Within r2SCAN meta-GGA, amorphous Ni$_{52}$Ir$_{39}$Ta$_{9}$ (remark: a learned potential made the glass; some cells are partly ordered) is found to have a ρ of 15.7 g/cm3.
amorphous As$_{15}$S$_{85}$ was studied in r2SCAN+rVV10 (remark: a learned potential made the glass), where its constant-volume specific heat (harmonic approximation, 100 K) equals 0.346 kJ/(kg K), its constant-volume specific heat (harmonic approximation, 150 K) equals 0.442 kJ/(kg K), its constant-volume specific heat (harmonic approximation, 200 K) equals 0.505 kJ/(kg K), its constant-volume specific heat (harmonic approximation, 250 K) equals 0.546 kJ/(kg K), its constant-volume specific heat (harmonic approximation, 300 K) equals 0.572 kJ/(kg K) and its constant-volume specific heat (harmonic approximation, 400 K) equals 0.602 kJ/(kg K).